First-principles data

At the TASK level, a Ge dangling bond (backed by three Si) with added OH near the interface of SiO2 on relaxed Si0.75Ge0.25(001) (0.6 Å into the Si0.75Ge0.25 from interface 2) (remark: one site in one model; shallow levels aren't counted; a lower structure may be missing) shows an equilibrium defect charge state across the full band gap of Si$_{0.75}$Ge$_{0.25}$ of 0.00 e.